First-principles data

We ran HISS on the As(O) defect (next to 1 Ge) in hexagonal Bi2Ge3O9 in P6_3/m, No. 176 (1 in every 18 substituted) and found that its computed largest gap near E_F is 2.212 eV, its computed highest occupied to lowest unoccupied eigenvalue gap is 2.212 eV, its total spin magnetic moment of the cell is 1 Bohr magnetons and its largest on-site spin moment is 0.415 Bohr magnetons.
When the (101) surface of Hf3Mn2Pd in P4/mmm (9.0 Å film) is calculated with PBEsol+DMFT, the computed band gap is 0.00 eV.
When the (001) surface of AmP in Fm-3m (16.8 Å film) is calculated with GGA-PBEsol, the spin polarisation in the vicinity of the Fermi level is 99.34 % and the largest on-site spin moment is 5.839 Bohr magnetons.
We ran SevenNet-l3i5 (machine-learned potential) on Ag substituting for Au (4-fold site) in BaAu3Ge in C2/m (1 in 18) and found that its substitutional energy is 0.39 eV.